| crystal | case | method | remark | core-level Zn 2p3/2 binding-energy shift (relative to the substrate's own line) [eV] |
|---|---|---|---|---|
| pristine wurtzite ZnO(101̄0) | surface Zn atom (bonded to 3 O, and to N of the adsorbate; 0.1 Å above the adsorbate-free surface's top heavy atom) beside the adsorbed product of the step SiH3* → SiH2* + H* (earlier: SiH3(NiPr2) dissociates at its bond to NiPr2), coverage 0.75 per nm² | PBEsol ΔSCF on r2SCAN+rVV10 geometries | its lab check passed, but had no case like this; the product may have lower forms | -0.09 |